The band of the bend of OH bonded to Si (mixed with the motion of the slab's own bonds; Si-O stretch of OH bonded to Si; 8 modes per cell) on α-cristobalite SiO2(101) with 4.9 single silanols per nm² (1.6 nm² cell) was studied in r2SCAN+rVV10 (remark: such values missed their lab check in r2SCAN+rVV10), where its lower end of the band's harmonic frequency range equals 939 cm-1, its highest harmonic normal-mode frequency within the band equals 986 cm-1, its harmonic IR band position for out-of-plane polarization equals 940 cm-1 and its harmonic wavenumber for an electric field parallel to the surface equals 961 cm-1. Within r2SCAN+rVV10, the band of the antisymmetric deformation of CH3 bonded to C (2 modes per cell) at the reacting site after the step Si-H* + Si(nPr)(OMe)3 → Si-Si(nPr)(OMe)2* + MeOH on H-terminated Si(100)-(2×1) (one H per dimer atom) (1.2 nm² surface cell) (remark: the product may have lower forms) is found to have a lower end of the band's harmonic frequency range of 1483 cm-1 and a highest harmonic normal-mode frequency within the band of 1487 cm-1. Within r2SCAN+rVV10, the band of the rock of NH2 bonded to Si (7 modes per cell) at the reacting site before the step N-H* + MoCl5 → N-MoCl4* + HCl on β-Si3N4(0001) with 6.0 NH2/nm² and 6.0 NH/nm² (1.5 nm² surface cell) (remark: such values missed their lab check in r2SCAN+rVV10) is found to have a lower end of the band's harmonic frequency range of 848 cm-1, a highest harmonic normal-mode frequency within the band of 910 cm-1, a harmonic IR band position for out-of-plane polarization of 878 cm-1 and a harmonic wavenumber for an electric field parallel to the surface of 865 cm-1. Within r2SCAN+rVV10, the band of the bend of GeH bonded to three Ge (4 modes per cell) at the reacting site before the step Si2H6(g) → Si2H5* + H* (at two bonded surface atoms (bare Ge and bare Ge)) on otherwise hydrogen-covered germanium (110) face (1.4 nm² surface cell) is found to have a lower end of the band's harmonic frequency range of 569 cm-1 and a highest harmonic normal-mode frequency within the band of 580 cm-1. Within r2SCAN+rVV10, the band of the bend of OH bonded to two Hf (the higher in wavenumber of 2 such; 2 modes per cell) at the reacting site before the step OH* + EtSH → SEt* + H2O on hydroxylated monoclinic HfO2(-111) with terminal and bridging OH densities of 2.3 and 2.3 nm⁻² respectively (1.3 nm² surface cell) (remark: such values missed their lab check in r2SCAN+rVV10) is found to have a lower end of the band's harmonic frequency range of 1080 cm-1 and a highest harmonic normal-mode frequency within the band of 1088 cm-1.